DFT results

HSE06 hybrid DFT predicts that interstitial C near the interface of SiO2 on 4H-SiC(1-100) (2.4 Å into the 4H-SiC from interface 1, bonded to 1 C + 2 Si at charge +2, bonded to 1 C + 3 Si at charge -2) (remark: one site in one model; its depth differs with its charge) has a total spin moment in charge state -1 of 1 μ_B, a shortest bond distance from the C atom, to a neighboring C, charge state -1 of 1.443 angstrom, an IAO charge of the C atom, charge state -1 of -0.83 e and a maximum on-site spin moment from Hirshfeld partitioning, on C, charge state -1 of 0.47 μ_B.
HSE06 hybrid DFT predicts that an O vacancy with added Cl near the interface of monoclinic HfO2(001) on amorphous SiO2 (0.7 Å into the monoclinic HfO2 from interface 1) (remark: one site in one model) has a total spin moment in charge state -1 of 0.00 μ_B, a nearest-neighbour distance of the Cl atom (Cl–Hf), q = -1 of 2.377 angstrom and an IAO charge of the Cl atom, charge state -1 of -0.20 e.
HSE06 hybrid DFT gives interstitial H near the interface of SiO2 on Si(001) (1.2 Å into the Si from interface 1, bonded to 2 Si at charge +1, bonded to 1 Si at charge -1) (remark: one site in one model) a total spin moment in charge state -1 of 0.00 μ_B, a nearest-neighbour distance of the H atom (H–Si), q = -1 of 1.605 angstrom and an IAO charge of the H atom, charge state -1 of -0.27 e.
HSE06 hybrid DFT gives zinc on the silicon site near the interface of a-SiO₂ on a-InGaZnO₄ (z = 2.1 Å into a-SiO₂ (z = 0 at interface 2), bonding neighbors: 4 O) (remark: one site in one model) a total spin moment in charge state -2 of 0.00 μ_B, a nearest-neighbour distance of the Zn atom (Zn–O), q = -2 of 1.856 angstrom and an IAO charge of the Zn atom, charge state -2 of 1.53 e.